aqueous cleavage of the Si-Si bond of Si(OH)3-SiH2CH3 (a cluster model of carbon-doped silicon) by water, in neat water with 3 additional explicit waters, associative route; PBE0-D3(BJ)/SMD//B3LYP-D4 (remark: this method missed its lab check); free energy of activation ΔG_act (25 °C, max. rise from reactants or any prior minimum): 120.2 kJ/mol; log10 of the Eyring rate constant per bond (s⁻¹) in pure water at 25 °C: -8.3
aqueous-phase reaction of HF2⁻ with SiH(SiH3)2-SiH3 (Si cluster model) that breaks the Si-Si bond, with 2 extra explicit water molecules and 1 M etchant, via an associative route; DLPNO-CCSD(T)/CBS//B3LYP-D4 plus ωB97M-V/SMD solvation (remark: this method missed its lab check); free energy of activation ΔG_act (25 °C, max. rise from reactants or any prior minimum): 118.6 kJ/mol; log₁₀(k_TST/s⁻¹) per bond (25 °C, [etchant] = 1 M): -8.0
Sc–O bond cleavage in ScCl2(H2O)-OSc(OH)2(H2O) (a cluster model of Sc2O3) by HCl in aqueous solution, explicit solvation by 3 extra waters, 1 molar etchant in preassociated form, bond from metal to entering group formed first; ωB97M-V/C-PCM//B3LYP-D4 (remark: this method missed its lab check; the metal has fewer neighbors than in many solids, so may react far more easily than its film; the metal may hold too few waters; ωB97M-V's barriers on metals are below measured ones; forms with a further bridge, which can be much lower, were left out); free energy of activation ΔG_act (25 °C, max. rise from reactants or any prior minimum): 71.2 kJ/mol; log10 of the Eyring rate constant per bond (s⁻¹) at 25 °C and 1 M preassociated etchant: 0.3
aqueous-phase Si–O bond scission in the SiO2 cluster model Si(OSiH3)3-OSiH3 by HO2⁻ without O–O cleavage in the anion, with 3 extra explicit water molecules and 1 M etchant, via an associative route; ωB97M-V/SMD//B3LYP-D4 (remark: this method missed its lab check); free energy of activation ΔG_act (25 °C, max. rise from reactants or any prior minimum): 56.5 kJ/mol; log₁₀(k_TST/s⁻¹) per bond (25 °C, [etchant] = 1 M): 2.9; log10 k_Eyring (second order, per bond, k in L mol⁻¹ s⁻¹, dilute limit, 25 °C): 2.9
NH2O⁻-induced Si–C bond scission in Si(OSiH3)2(OH)–CH3 (low-k OSG cluster model) in aqueous solution, plus 3 explicit H2O, etchant conc. 1 M, proceeding associatively on a path other than the lowest found; LC-ωPBE-D3(BJ)/SMD//B3LYP-D4 (remark: this method missed its lab check); free energy of activation ΔG_act (25 °C, max. rise from reactants or any prior minimum): 160.8 kJ/mol
aqueous oxidation of the Si-P bond of Si(OH)3-PH2 (a cluster model of phosphorus-doped silicon) by H2O2, 3 further explicit waters, etchant at 1 mol/L, a second alternative to the lowest path found, multistep oxidation; PBE0-D3(BJ)/SMD//B3LYP-D4 (remark: this method missed its lab check); free energy of activation ΔG_act (25 °C, max. rise from reactants or any prior minimum): 96.9 kJ/mol
oxidative attack of H2O2 on the Si–Si bond of SiF3–SiH2F (a cluster representing silicon) in water, 3 additional explicit water molecules, 1 M etchant, stepwise oxidation; r²SCAN-D4/SMD//B3LYP-D4 (remark: this method missed its lab check); free energy of activation ΔG_act (25 °C, max. rise from reactants or any prior minimum): 16.7 kJ/mol; log₁₀(k_TST/s⁻¹) per bond (25 °C, [etchant] = 1 M): 9.9
wet-etch step in which aqueous HF2⁻ breaks the In-N bond of the InN cluster model InF2(H2O)-NHIn(OH)2(H2O), 3 extra explicit H2O, [etchant] = 1 M, incoming ligand coordinates to the metal first; PBE0-D3(BJ)/SMD//B3LYP-D4 (remark: this method missed its lab check; the metal has fewer neighbors than in many solids, so may react far more easily than its film; the metal may hold too few waters; ωB97M-V's barriers on metals are below measured ones; forms with a further bridge, which can be much lower, were left out); activation free energy at 25 °C (largest rise from the reactants or any earlier minimum, on or off the pathway): 66.9 kJ/mol; log₁₀(k_TST/s⁻¹) per bond (25 °C, [etchant] = 1 M): 1.1
the aqueous oxidation of the Si-H bond of Si(OH)-H on an edge of a ten-atom cage cut from silicon and capped with H, as on a (100) face (a cluster model of silicon) by H2O2 with HCl, 3 further explicit waters, etchant at 1 mol/L, its parts already together, multistep oxidation; ωB97M-V/C-PCM//B3LYP-D4 (remark: this method missed its lab check); free energy of activation ΔG_act (25 °C, max. rise from reactants or any prior minimum): 109.4 kJ/mol; log10 of the Eyring rate constant per bond (s⁻¹) at 25 °C and 1 M preassociated etchant: -6.4
oxidative attack of H2O2 on the Si–Si bond of Si(SiH3)(OH)2–SiH3 (a cluster representing silicon) in water, +4 explicit H₂O, c(etchant) = 1 mol/L, stepwise oxidation, alternative to the most favorable path found; PBE0-D3(BJ)/SMD//B3LYP-D4 (remark: this method missed its lab check); free energy of activation ΔG_act (25 °C, max. rise from reactants or any prior minimum): 85.2 kJ/mol
aqueous-phase Si–O bond scission by H3PO4 + H3O⁺ in the SiO2 model cluster Si(OSiH3)(OH)2-OH, 3 extra explicit H2O, [preassociated etchant] = 1 M, associative alternative to the lowest-energy path found; ωB97M-V/C-PCM//B3LYP-D4 (remark: this method missed its lab check); free energy of activation ΔG_act (25 °C, max. rise from reactants or any prior minimum): 72.8 kJ/mol
the aqueous cleavage of the Si-O bond of Si(CH3)2F-OSiH3 (a cluster model of a low-k organosilicate) by water, 3 further explicit waters, in pure water, associative path; PBE0-D3(BJ)/SMD//B3LYP-D4 (remark: this method missed its lab check); free energy of activation ΔG_act (25 °C, max. rise from reactants or any prior minimum): 93.1 kJ/mol; log10 of the Eyring rate constant per bond (s⁻¹) in pure water at 25 °C: -3.5